Simulation summary

Compound & Symmetry & Functional & Shear modulus [GPa] & Young's modulus [GPa] \\
\hline
monoclinic NiRhTe4 & C2/m & DFT-r2SCAN & 20 & 51 \\
rhombohedral HfNb2C2 & R-3m & r2SCAN+rVV10 & 143 & 359 \\
Cu11Mn13O32 & C2/m & r2SCAN+U & 55 & 148 \\
trigonal CaMg2As2 & P-3m1 & DFT-r2SCAN & 41 & 98 \\